First-principles data

We ran r2SCAN meta-GGA on Cr3Si-type Nb₃Si and found that its formation enthalpy is -0.41 eV atom⁻¹. When BaPb₄S₅ (I4/m) is calculated with r2SCAN+rVV10, the formation enthalpy is -1.02 eV atom⁻¹. We ran r2SCAN+rVV10 on Li₂IrC (P6/mmm) and found that its formation enthalpy is 0.17 eV atom⁻¹. When Na₆O₂(O₂) (C2/m) is calculated with r2SCAN+rVV10, the formation enthalpy is -1.27 eV atom⁻¹. We ran r2SCAN+rVV10 on NaHSe (P21/m) and found that its formation enthalpy is -0.71 eV atom⁻¹. Experiment gives NaHSe (phase not stated) a formation enthalpy of -27.8 kcal/mol (298 K). When Ba₂BiSbI₂ (P-4m2) is calculated with PBE+D3, the formation enthalpy is -1.33 eV atom⁻¹. When WO₂Cl₂ (Fmm2) is calculated with r2SCAN+D4, the formation enthalpy is -1.81 eV atom⁻¹. As measured, WO2Cl2 (phase not stated) has a formation enthalpy of -791 kJ/mol (single crystal). When CaSnN2 (P63/mmc) is calculated with r2SCAN meta-GGA, the formation enthalpy is -0.58 eV atom⁻¹. When Mg₂Rh₃Al₂ (P4/mmm) is calculated with r2SCAN meta-GGA, the formation enthalpy is -0.87 eV atom⁻¹. When Li₂AgSn₂ (I4₁/amd) is calculated with r2SCAN meta-GGA, the formation enthalpy is -0.15 eV atom⁻¹. When MoTeO₆ (P-1) is calculated with r2SCAN meta-GGA, the formation enthalpy is -1.48 eV atom⁻¹. We ran HSE06+D3 on InGaS₃ (Cmc2₁) and found that its formation enthalpy is -0.78 eV atom⁻¹. We ran r2SCAN meta-GGA on K₂Pd₃S₄ (Fddd) and found that its formation enthalpy is -0.84 eV atom⁻¹. We ran r2SCAN meta-GGA on RbSb₃O₄I₂ (P1) and found that its formation enthalpy is -1.28 eV atom⁻¹. When SrSn₂F₆ (Cmcm) is calculated with r2SCAN+rVV10, the formation enthalpy is -3.01 eV atom⁻¹. We ran r2SCAN+rVV10 on Na4Mg4Bi3Sb (Pmc21) and found that its formation enthalpy is -0.55 eV atom⁻¹. We ran r2SCAN meta-GGA on HgPb₃Sn₂ (P-62m) and found that its formation enthalpy is 0.12 eV atom⁻¹. When Fe₃Ru₄Ge (Im-3m) is calculated with DFT (PBE), the formation enthalpy is -0.01 eV atom⁻¹. When Ti₂SeS (P-6m2) is calculated with r2SCAN meta-GGA, the formation enthalpy is -1.46 eV atom⁻¹. When CaBe₃Zn (I4mm) is calculated with r2SCAN meta-GGA, the formation enthalpy is 0.14 eV atom⁻¹. We ran r2SCAN meta-GGA on SrMg₂ (Fd-3m) and found that its formation enthalpy is -0.11 eV atom⁻¹. In the lab, SrMg2 (Laves phase, P63/mmc) shows a formation enthalpy of -21.3 kJ/mol. We ran r2SCAN+rVV10 on Y3Ge3Br2 (C2/m) and found that its formation enthalpy is -1.29 eV atom⁻¹. We ran r2SCAN+rVV10 on Pr₂Os₃Rh₃B₄ (P6/mmm) and found that its formation enthalpy is -0.50 eV atom⁻¹. We ran DFT (PBEsol) on KNb₂O₅ (I-4m2) and found that its formation enthalpy is -2.59 eV atom⁻¹. We ran r2SCAN meta-GGA on CsZnAlF₆ (Imma) and found that its formation enthalpy is -3.34 eV atom⁻¹. We ran r2SCAN meta-GGA on WReAl (I4mm) and found that its formation enthalpy is -0.18 eV atom⁻¹. We ran r2SCAN+rVV10 on CrP2 (Pnnm) and found that its formation enthalpy is -0.43 eV atom⁻¹. We ran DFT (PBE) on Ti₂NbHgC (P4/mmm) and found that its formation enthalpy is -0.38 eV atom⁻¹. We ran HSE06 hybrid DFT on In₄S₅ (Pm) and found that its formation enthalpy is -0.63 eV atom⁻¹. When AlGeTe (R-3m) is calculated with r2SCAN+D4, the formation enthalpy is -0.33 eV atom⁻¹. We ran r2SCAN+rVV10 on NaY₃Bi₂Te₂ (R-3m) and found that its formation enthalpy is -1.35 eV atom⁻¹. When Ca₃Cd₂In (P4/mmm) is calculated with r2SCAN meta-GGA, the formation enthalpy is -0.45 eV atom⁻¹.